Calculated properties

1. Rh/a-Al2O3 gate stack: r²SCAN (remark: a learned potential made the glass) work function of the parted electrode 4.78 eV, unrelaxed work of separation 1.41 J/m²